Compound, Space group, System, Functional, Remark, Result
(11-20) Ga2AlAs2Sb surface, P3m1, 10.3-Å-thick slab, TPSS, -, CBM depth below vacuum 4.19 eV
ThB6, Pm-3m, "Hf replacing Th, 1-in-4 replacement", PBEsol, doubtful, substitution energy E_sub 3.17 eV